{"compound": "(101̄0) surface of β-Si₃N₄ terminated by NH₂ (4.5 nm⁻²) and NH (4.5 nm⁻²)", "system": "etch step (*N)3Si(NH2) + HCl(g) → (*N)2SiCl(NH2) + *NH (HCl breaking the Si-N back bond), lateral cell size: 1.32 nm²", "method": "HSE06-D3(BJ)//r2SCAN+rVV10 with a CCSD(T) cluster correction", "remark": "r2SCAN+rVV10 missed its lab check on barriers; a higher saddle may lie on the way; the saddle covers only a later part of the step", "transition-state energy (relative to the separated reactants) [eV]": 0.95}
{"compound": "OSG (SiCOH) with one methyl group per Si atom (modeled as Si₂₂C₂₂O₃₃H₆₆)", "system": "reaction Si-O + CH3OH → Si-OCH3 + H-O of one molecule with one Si-O bond, lowest located in a site search for this bond type", "method": "rev-vdW-DF2 on r2SCAN+rVV10 geometries", "remark": "barely checked against measurements; the glass is a bond-switching model; probably about 0.2 eV too low, to judge by coupled cluster on molecules", "transition-state energy (relative to the free gas and the empty glass) [eV]": 0.94}
{"compound": "amorphous SiOCN with 11% H (modelled as Si40O40N18C10H14)", "system": "reaction Si-O + CH3OH → Si-OCH3 + H-O of one molecule with one Si-O bond, at one 1.63 Å bond picked for a low transition state, with the attacked Si bonded to 4 O, and the leaving O to 2 Si at an angle of 156° to the bond", "method": "r2SCAN+rVV10", "remark": "barely checked against measurements; the glass is a bond-switching model; probably about 0.2 eV too low, to judge by coupled cluster on molecules", "transition-state energy (relative to the free gas and the empty glass) [eV]": 0.14, "activation barrier (from the molecule's lowest state beside the bond) [eV]": 0.95}
{"compound": "a-SiOₓ (x = 1.5, Si₄₄O₆₆ model)", "system": "reaction Si-Si + HCl → Si-Cl + H-Si of one molecule with one Si-Si bond, reaction at one typical bond 2.33 Å long, with 3 O and 1 Si around the attacked silicon and 1 O and 3 Si around the outgoing one, whose remaining bonds lie 104°, 108° and 114° from the reacting bond", "method": "PBE0-D3(BJ) on r2SCAN+rVV10 geometries", "remark": "barely checked against measurements; the glass is a bond-switching model; other bonds change too; probably about 0.2 eV too low, to judge by coupled cluster on molecules", "transition-state energy (relative to the free gas and the empty glass) [eV]": 1.72, "activation barrier (from the molecule's lowest state beside the bond) [eV]": 1.90}
{"compound": "(2×1) Ge(100) with one hydrogen atom chemisorbed on each atom of the surface dimers", "system": "etch step (*Ge)2(*GeH)Ge(NH2) + HCl(g) → (*Ge)2GeCl(NH2) + *GeH2 (HCl breaking the Ge-Ge dimer bond), lateral cell size: 1.28 nm²", "method": "r2SCAN+rVV10", "remark": "this method missed its lab check on barriers; a higher saddle may lie on the way", "transition-state energy (relative to the separated reactants) [eV]": 0.78, "reverse barrier [eV]": 1.49}
{"compound": "amorphous-phase GeSe₂", "system": "reaction Ge-Se + HCl → Ge-Cl + H-Se of one molecule with one Ge-Se bond, one representative site, d(Ge–Se) = 2.35 Å, ∠Ge–Se–Ge = 107°, attacked Ge bound to 4 Se, leaving Se to 2 Ge", "method": "r2SCAN+rVV10", "remark": "barely checked against measurements; a learned potential made the glass; probably about 0.2 eV too low, to judge by coupled cluster on molecules; the highest of 2 saddles", "transition-state energy (relative to the free gas and the empty glass) [eV]": 1.15, "activation barrier (from the molecule's lowest state beside the bond) [eV]": 0.84}
{"compound": "hydroxylated α-cristobalite SiO₂(101) (4.9 OH/nm², single silanols)", "system": "etch step (*O)3Hf(OH) + HF(g) + H2O(g) → (*O)3HfF + H2O(g) + H2O(g) (HF replacing OH, with H2O as the proton's relay; Hf in place of the reacting Si atom), lateral cell size: 1.63 nm²", "method": "RPBE//r2SCAN+rVV10", "remark": "r2SCAN+rVV10 missed its lab check on barriers; a barrierless path may exist; the saddle may be that of another motion", "transition-state energy (relative to the separated reactants) [eV]": -0.68}
{"compound": "amorphous-phase WO₃", "system": "reaction W-O + H2 → W-H + H-O of one molecule with one W-O bond, one representative site, d(W–O) = 1.83 Å, ∠W–O–W = 112°, attacked W bound to 6 O, leaving O to 2 W", "method": "r2SCAN+rVV10", "remark": "barely checked against measurements; a learned potential made the glass; its cells are open ones, with large voids; probably about 0.2 eV too low, to judge by coupled cluster on molecules; the search is unsure in glasses with a metal; reducing the cations instead may be far more favourable; the attacked bond doesn't fully break", "transition-state energy (relative to the free gas and the empty glass) [eV]": 1.64, "activation barrier (from the molecule's lowest state beside the bond) [eV]": 1.74}
{"compound": "hydrogenated amorphous SiC with 42 atomic percent hydrogen (simulated as Si₄₀C₄₄H₆₀)", "system": "reaction Si-C + H2S → Si-SH + H-C of one molecule with one Si-C bond, one 1.89 Å Si–C bond selected for low product energy, attacked Si with 4 C neighbours, leaving C with 1 H and 3 Si neighbours at 84°, 113° and 116° to the bond", "method": "rev-vdW-DF2 on r2SCAN+rVV10 geometries", "remark": "barely checked against measurements; the glass is a bond-switching model; probably about 0.2 eV too low, to judge by coupled cluster on molecules; the highest of 2 saddles", "transition-state energy (relative to the free gas and the empty glass) [eV]": 1.81, "activation barrier (from the molecule's lowest state beside the bond) [eV]": 1.61}
{"compound": "amorphous-phase In₂O₃", "system": "reaction In-O + H2 → In-H + H-O of one molecule with one In-O bond, one typical site: 2.24 Å bond, attacked In with 6 O neighbors, leaving O with 4 In neighbors, angles to the bond 97°, 99° and 111°", "method": "PBE0-D3(BJ) on r2SCAN+rVV10 geometries", "remark": "barely checked against measurements; a learned potential made the glass; probably about 0.2 eV too low, to judge by coupled cluster on molecules; the search is unsure in glasses with a metal; reducing the cations instead may be far more favourable", "transition-state energy (relative to the free gas and the empty glass) [eV]": 1.71, "activation barrier (from the molecule's lowest state beside the bond) [eV]": 0.34}
{"compound": "amorphous-phase La₂Hf₂O₇", "system": "reaction Hf-O + H2 → Hf-H + H-O of one molecule with one Hf-O bond, attack on Hf with 6 O ligands, at one bond of length 1.98 Å selected for a low TS, leaving O attached to 1 Hf and 2 La at 106° and 128° relative to the bond", "method": "r2SCAN+rVV10", "remark": "barely checked against measurements; a learned potential made the glass; other bonds change too; probably about 0.2 eV too low, to judge by coupled cluster on molecules; the search is unsure in glasses with a metal; the attacked bond doesn't fully break; the energy may include a settling of the glass", "transition-state energy (relative to the free gas and the empty glass) [eV]": 0.90}
{"compound": "hydrogenated amorphous silicon carbonitride (SiCN:H) with 21% H (modelled as Si46N32C26H28)", "system": "reaction Si-N + H2 → Si-H + H-N of one molecule with one Si-N bond, mean over 3 typical bonds", "method": "PBE0-D3(BJ) on r2SCAN+rVV10 geometries", "remark": "barely checked against measurements; the glass is a bond-switching model; this glass's gap and easiest reactions may be those of defects; probably about 0.2 eV too low, to judge by coupled cluster on molecules; many such bonds gave no path; at some sites the attacked bond doesn't fully break", "transition-state energy (relative to the free gas and the empty glass) [eV]": 2.30, "activation barrier (from the molecule's lowest state beside the bond) [eV]": 1.58}
{"compound": "amorphous-phase Si₂N₂O", "system": "reaction Si-N + CH3OH → Si-OCH3 + H-N of one molecule with one Si-N bond, one site picked for a low product, d(Si–N) = 1.74 Å, CN(attacked Si) = 1 O + 3 N, CN(leaving N) = 3 Si, ∠Si–N–Si = 115° and 121° to this bond", "method": "r2SCAN on r2SCAN+rVV10 geometries", "remark": "barely checked against measurements; a learned potential made the glass; probably about 0.2 eV too low, to judge by coupled cluster on molecules; the attacked bond doesn't fully break", "transition-state energy (relative to the free gas and the empty glass) [eV]": 2.09}
{"compound": "borosilicate glass with an atomic ratio B:Si = 4:15 (modeled as Si₃₀B₈O₇₂)", "system": "reaction Si-O + NH3 → Si-NH2 + H-O of one molecule with one Si-O bond, lowest located in a site search for this bond type", "method": "rev-vdW-DF2 on r2SCAN+rVV10 geometries", "remark": "barely checked against measurements; the glass is a bond-switching model; probably about 0.2 eV too low, to judge by coupled cluster on molecules", "transition-state energy (relative to the free gas and the empty glass) [eV]": 0.35}
{"compound": "clean Si(111)-2×2 with adatoms", "system": "reaction Sb(CH3)3(g) → Sb(CH3)2* + CH3* (dissociative adsorption; Sb(CH3)2 goes to the Si rest atom and CH3 to the Si adatom) at an adatom and the nearest rest atom (bare Si and bare Si), 1.54 nm² cell", "method": "RPBE//r2SCAN+rVV10", "remark": "r2SCAN+rVV10 missed its lab check on barriers; a spin crossing wasn't calculated; the path was followed in a higher electronic state", "transition-state energy (relative to the separated reactants) [eV]": 0.68, "reverse barrier [eV]": 2.30}
{"compound": "amorphous-phase La₂Si₂O₇", "system": "reaction Si-O + HBr → Si-Br + H-O of one molecule with one Si-O bond, for cleavage of one 1.66 Å bond selected for a low transition-state energy, where the attacked Si has 4 O neighbors and the departing O has 2 Si neighbors, with an Si–O–Si angle of 123°", "method": "r2SCAN+rVV10", "remark": "barely checked against measurements; a learned potential made the glass; other bonds change too; probably about 0.2 eV too low, to judge by coupled cluster on molecules; the search is unsure in glasses with a metal; the highest of 2 saddles", "transition-state energy (relative to the free gas and the empty glass) [eV]": 1.22}